{"formula": "AlLa3P", "sg": "Pm-3m, No. 221", "xc": "PET-MAD-S 1.6 (machine-learned potential)", "atomic volume [Å3/atom]": 34.1}
{"formula": "Cu2GaAlO4", "sg": "P-3m1", "xc": "MACE-MPA-0 (machine-learned potential)", "remark": "without LO-TO splitting", "highest-frequency Γ mode without LO–TO splitting [1/cm]": 724}
{"formula": "Li3Mn2Zn3", "sg": "P4mm", "xc": "DFT-PBE", "net magnetization [μ_B/atom]": 0.91}
{"formula": "CdI2-type HfSe2", "case": "-1.5% biaxial strain parallel to (0001)", "xc": "CHGNet 0.3.0+D3(BJ) (machine-learned potential)", "wavenumber of the lowest-lying optical phonon at the Brillouin zone centre (negative if imaginary) [1/cm]": 87.36}
{"formula": "Pb2SiGe3", "sg": "P3m1, No. 156", "xc": "revPBE", "DOS near E_F (about ±0.2 eV) [states/eV per atom]": 0.157}
{"formula": "Ni6MnTi4Hf", "sg": "P-3m1, No. 164", "xc": "DFT-PBE", "a-axis lattice constant [Å]": 4.899, "c-axis lattice parameter [Å]": 7.899}
{"formula": "TlLuAsCl", "case": "2D form", "xc": "PBE+D3(BJ)", "mean 2D Young's modulus [N/m]": 51.30}
{"formula": "Al2Cu2Pt", "sg": "R3m, No. 160", "xc": "SevenNet-l3i5 (machine-learned potential)", "ΔE_f [eV per atom]": -0.32}